DFT results

| formula | functional | remark | pK_a at 25 °C | ΔrG⦵(25 °C) [kJ/mol] |
|---|---|---|---|---|
| acid–base equilibrium [ScF(H2O)5]²⁺ ⇌ H⁺ + [ScF(OH)(H2O)4]⁺ in aqueous medium | ωB97M-V/SMD//B3LYP-D4 with 12 explicit outer waters | this method missed its lab check; the method's mean absolute error on like measurements is 1.6 log units | 1.8 | 10.1 |